Simulation summary

When an iron substitutional on aluminum in AlRu (No. 221) is calculated with RPBE, the on-site magnetic moment of the Fe point defect, component along the net moment of the supercell is 2.51 Bohr magnetons.